Vacancy-mediated migration of Bi in hexagonal titanium silicon carbide (Ti3SiC2) [P6_3/mmc] (on Si's site, paired with a vacancy of Si) was studied in RPBE on r2SCAN geometries (remark: not checked against measurements), where its impurity–vacancy binding energy (positive if attractive) equals 0.11 eV.
A Fe dopant on a Ga site paired with a Ge dopant on a Ga site (FeGa–GeGa) in wurtzite gallium nitride (charge +1, spin 5/2, about Cs symmetry, nucleus: Ga with 4 N at 1.95 Å, 3.19 Å from the atom with the most spin) was studied in DD-PBE0 on HSE06 geometries (remark: the isotropic part lacks core polarization), where its ⁶⁹Ga isotropic hyperfine coupling equals 5.87 MHz and its anisotropic part (A∥ − a_iso)/2 of the ⁶⁹Ga hyperfine interaction equals 1.22 MHz.